## V_O near the m-HfO2(001)/a-SiO2 interface, 6.0 Å into the amorphous SiO2 from interface 1, total charge 0, reaction: Si-Si + NH3 → Si-NH2 + H-Si
r2SCAN results
remark: one path at one site in one model; not checked against measurements
forward barrier height: 1.91 eV
reverse activation energy: 2.25 eV
EFS − EIS: -0.34 eV